Cs2ZnBrCl3 (space group P212121)
functional: HSEsol
energy of formation: -1.81 eV/atom

Sc2Ir5Ga3 (space group R-3m), NSP calculation
functional: DFT (PBE)
energy of formation: -0.70 eV/atom